We ran optB88-vdW//rev-vdW-DF2 on the dissociation of adsorbed HCOOH into adsorbed COOH and H on F-precovered Mo(110) (10.7 F atoms per nm²) (surface cell area 1.12 nm²) (remark: the same calculation in rev-vdW-DF2 missed its lab check on clean surfaces' barriers; the layer has a lower arrangement that the search missed; the barrier may be too high, as the path starts above the reactants' lowest state; the layer rearranges into a higher form than its reference, and a lower one may exist) and found that its coverage-induced shift of the transition-state energy from its clean-surface value, both relative to the gas phase is 0.34 eV.
We ran optB88-vdW//rev-vdW-DF2 on the reaction Ru(C2H5)Cp(CO)2* → Ru(C2H5)(CO)2* + (Cp)* on Ru(0001) precovered with 7.5 H per nm² (surface cell area 1.59 nm²) (remark: the same calculation in rev-vdW-DF2 missed its lab check on clean surfaces' barriers; DFT didn't follow the whole path; the clean surface's value is doubtful; it binds differently on the clean surface) and found that its coverage-induced shift of the transition-state energy from its clean-surface value, both relative to the gas phase is 0.22 eV.